Computed values

Calculations on CaZn (Cmcm) with linear response in PBEsol yield an electron-phonon coupling constant λ of 0.40.
Calculations on KBrCl2 (Pa-3) with r2SCAN+rVV10 yield a V/N of 29.2 Å3/atom.